At the PBE level, Rb2Cd2Cl3I3 (space group P-4m2) (on the lattice of Cs2Cd2Cl3I3) shows a calculated lowest direct band-gap energy E_dir of 0.824 eV.

According to PBE+D3, a free-standing 2D crystal of GaIn3Se2Te2 has a calculated lowest direct band-gap energy E_dir of 1.310 eV.

At the AM05 level, Bi3O6Sc (space group P3m1, trigonal) shows a calculated lowest direct band-gap energy E_dir of 1.685 eV.

According to HSE06@PBE, zirconia (space group P42/nmc, tetragonal) (under 5 GPa) has a calculated lowest direct band-gap energy E_dir of 6.265 eV. When ZrO2 (tetragonal, P42/nmc) is measured, the smallest direct gap is 5.87 eV (film, nanostructure, 5 nm layers in Al2O3 nanolaminate, Al2O3 absorption subtracted, optical transmission and reflection).

At the revTPSS level, ordered Ga0.5Al0.5Sb (space group P3m1, trigonal) (uniaxial [11-20] strain of +1.5%, laterally clamped) shows a calculated lowest direct band-gap energy E_dir of 0.308 eV.

According to PBE, BaLi2MgO8P2 (space group P-3, trigonal) has a calculated lowest direct band-gap energy E_dir of 5.750 eV.

According to r2SCAN, C-type scandium oxide has a calculated lowest direct band-gap energy E_dir of 4.394 eV. As measured, it has a band gap of 6.0 eV (cubic).

At the HSE06@PBE level, a sheet of La2GeBr2 (+1.6% biaxial strain in its plane) shows a calculated lowest direct band-gap energy E_dir of 1.030 eV.

At the PBE0@PBE level, a sheet of BO2N (+1% uniaxial strain in its plane, at right angles to a shortest lattice vector) shows a calculated lowest direct band-gap energy E_dir of 3.236 eV.

According to HSE06@PBE, a free-standing 2D crystal of Ga6SSe5 has a calculated lowest direct band-gap energy E_dir of 2.949 eV.

At the GW (G0W0@PBE) level, body-centered tetragonal zinc oxide shows a calculated lowest direct band-gap energy E_dir of 1.893 eV. Experimentally, ZnO (P63mc) has a band gap of 3.2 eV (300 K).

According to r2SCAN, Ge3HfO8 (space group I4/mmm, tetragonal) has a calculated lowest direct band-gap energy E_dir of 0.217 eV.

According to revPBE, AlCl8Mg2Tl (space group Cmmm, orthorhombic) (under 2 GPa) has a calculated lowest direct band-gap energy E_dir of 2.730 eV.

According to HSE06, NbO2S2Y (space group P-4m2, tetragonal) has a calculated lowest direct band-gap energy E_dir of 0.844 eV.

At the HSEsol level, Ti3SiGe4 (space group P-43m) shows a calculated lowest direct band-gap energy E_dir of 0.272 eV.

At the PBEsol level, 27R-silicon carbide shows a calculated lowest direct band-gap energy E_dir of 3.087 eV. Experimentally, SiC (3C, F-43m) has a smallest direct gap of 6.0 eV (298 K).